Q: What does DFT-HSE06 give for Cs2AgAl3F12 [R-3m]?
A: The theoretical energy band gap is 5.79 eV.